Computed values

When rhombohedral CdHf2N3 (R-3m) is calculated with r2SCAN+rVV10, the volume per atom is 14 A^3/atom.
We ran r2SCAN+rVV10 on orthorhombic GeBrCl (Pnma) (remark: without LO-TO splitting) and found that its maximum zone-center phonon frequency (no LO-TO splitting) is 262 1/cm.